{"compound": "(211)-oriented Ge7 Ir3 surface", "space_group": "Im3̄m, no. 229", "method": "r2SCAN", "remark": "on (211), next to Ge", "activation barrier Ea for H₂O(ads) dissociation calculated with the r2SCAN functional [eV]": 0.49, "r2SCAN activation energy for H₂O dissociation from the gas phase [eV]": 0.05, "r2SCAN dissociative adsorption energy of H₂O (adjacent fragments) [eV]": -0.29, "r2SCAN transition-state energy for H₂O dissociation [eV]": 0.053}
{"compound": "(111)-oriented Co1 Mg1 surface", "space_group": "Fd3̄m, no. 227", "method": "r2SCAN", "remark": "on (111), O next to Mg, H to Co", "activation barrier Ea for H₂O(ads) dissociation calculated with the r2SCAN functional [eV]": 0.38, "r2SCAN dissociative adsorption energy of H₂O (adjacent fragments) [eV]": -2.58, "r2SCAN transition-state energy for H₂O dissociation [eV]": -0.395}
{"compound": "(010)-oriented B1 Mn3 surface", "space_group": "Cmcm, no. 63", "method": "r2SCAN", "remark": "on (010), next to Mn", "activation barrier Ea for H₂O(ads) dissociation calculated with the r2SCAN functional [eV]": 0.72, "r2SCAN activation energy for H₂O dissociation from the gas phase [eV]": 0.18, "r2SCAN dissociative adsorption energy of H₂O (adjacent fragments) [eV]": -1.78, "r2SCAN transition-state energy for H₂O dissociation [eV]": 0.176}
{"compound": "(001)-oriented Nb2 S1 surface", "space_group": "C2/m, no. 12", "method": "r2SCAN", "remark": "on (001), next to Nb", "activation barrier Ea for H₂O(ads) dissociation calculated with the r2SCAN functional [eV]": 1.01, "r2SCAN activation energy for H₂O dissociation from the gas phase [eV]": 0.30, "r2SCAN dissociative adsorption energy of H₂O (adjacent fragments) [eV]": -0.96, "r2SCAN transition-state energy for H₂O dissociation [eV]": 0.304}
{"compound": "Hf6FePb2", "space_group": "P-62m", "system": "(10-10) surface", "method": "r2SCAN", "remark": "on (10−10), next to Hf", "activation barrier Ea for H₂O(ads) dissociation calculated with the r2SCAN functional [eV]": 0.08, "r2SCAN dissociative adsorption energy of H₂O (adjacent fragments) [eV]": -3.69}
{"compound": "(112)-oriented Pt5 Sn2 surface", "space_group": "P4/mmm, no. 123", "method": "r2SCAN", "remark": "on (112), nearest to Pt", "activation barrier Ea for H₂O(ads) dissociation calculated with the r2SCAN functional [eV]": 0.76, "r2SCAN activation energy for H₂O dissociation from the gas phase [eV]": 0.42, "r2SCAN dissociative adsorption energy of H₂O (adjacent fragments) [eV]": 0.08, "r2SCAN transition-state energy for H₂O dissociation [eV]": 0.42}
{"compound": "(201)-oriented Na3 Sb3 Sn1 surface", "space_group": "Cm, no. 8", "method": "r2SCAN", "remark": "on the NaSn side of (201), O next to Na, H to Na and Sb", "activation barrier Ea for H₂O(ads) dissociation calculated with the r2SCAN functional [eV]": 0.63, "r2SCAN activation energy for H₂O dissociation from the gas phase [eV]": 0.06, "r2SCAN transition-state energy for H₂O dissociation [eV]": 0.058}
{"compound": "(201)-oriented B2 Mo2 Ti1 surface", "space_group": "P4/mbm, no. 127", "method": "r2SCAN", "remark": "on (201), nearest to B and Ti", "activation barrier Ea for H₂O(ads) dissociation calculated with the r2SCAN functional [eV]": 0.41, "r2SCAN dissociative adsorption energy of H₂O (adjacent fragments) [eV]": -2.18, "r2SCAN transition-state energy for H₂O dissociation [eV]": -0.552}
{"compound": "(100)-oriented B2 Li1 Ru2 surface", "space_group": "P4/mbm, no. 127", "method": "r2SCAN", "remark": "on (100), O next to Li and Ru, H to Ru", "activation barrier Ea for H₂O(ads) dissociation calculated with the r2SCAN functional [eV]": 0.76, "r2SCAN dissociative adsorption energy of H₂O (adjacent fragments) [eV]": -1.24, "r2SCAN transition-state energy for H₂O dissociation [eV]": -0.096}
{"compound": "(010)-oriented B6 La3 Ru8 surface", "space_group": "Fmmm, no. 69", "method": "r2SCAN", "remark": "on the La3Ru2 side of (010), O next to La, H to La and Ru", "activation barrier Ea for H₂O(ads) dissociation calculated with the r2SCAN functional [eV]": 0.02, "r2SCAN transition-state energy for H₂O dissociation [eV]": -0.924}
{"compound": "HfCuSiAs", "space_group": "P4/nmm", "system": "(112) surface", "method": "r2SCAN", "remark": "on (112), O next to Hf, H to Hf and Si", "activation barrier Ea for H₂O(ads) dissociation calculated with the r2SCAN functional [eV]": 0.46, "r2SCAN transition-state energy for H₂O dissociation [eV]": -0.594, "r2SCAN dissociative adsorption energy of H₂O (adjacent fragments) [eV]": -1.82}
{"compound": "TiGeSi", "space_group": "Cmcm", "system": "(131) surface", "method": "r2SCAN", "remark": "on (131), O next to Ti, H to Si and Ti", "activation barrier Ea for H₂O(ads) dissociation calculated with the r2SCAN functional [eV]": 0.63, "r2SCAN transition-state energy for H₂O dissociation [eV]": -0.245}